{"formula": "GeIrO4", "sg": "Cmmm", "xc": "DFT-r2SCAN", "product of resistivity and electron mean free path along the least favourable axis [×10⁻¹⁶ Ω m²]": 53.4}
{"formula": "PdRhFe2", "sg": "P4/mmm", "xc": "DFT-r2SCAN", "product of resistivity and electron mean free path along the least favourable axis [×10⁻¹⁶ Ω m²]": 9.50, "spin polarisation of the current [%]": 48}
{"formula": "Ba4P", "sg": "Fdd2", "xc": "r2SCAN+rVV10", "product of resistivity and electron mean free path along the least favourable axis [×10⁻¹⁶ Ω m²]": 333, "spin polarisation of the current [%]": 21}
{"formula": "Cu3RhSr3", "sg": "C2/m", "xc": "DFT-r2SCAN", "product of resistivity and electron mean free path along the least favourable axis [×10⁻¹⁶ Ω m²]": 44.2}
{"formula": "NbAuS2", "sg": "P63/mmc", "xc": "DFT-r2SCAN", "product of resistivity and electron mean free path along the least favourable axis [×10⁻¹⁶ Ω m²]": 678}
{"formula": "GaCoSc2C", "sg": "P4/mmm", "xc": "DFT-r2SCAN", "product of resistivity and electron mean free path along the least favourable axis [×10⁻¹⁶ Ω m²]": 23.4}
{"formula": "GaZn3Mg3", "sg": "C2/m", "xc": "DFT-r2SCAN", "product of resistivity and electron mean free path along the least favourable axis [×10⁻¹⁶ Ω m²]": 19.8}
{"formula": "MnCaC", "sg": "P4/nmm", "xc": "r2SCAN+rVV10", "product of resistivity and electron mean free path along the least favourable axis [×10⁻¹⁶ Ω m²]": 299}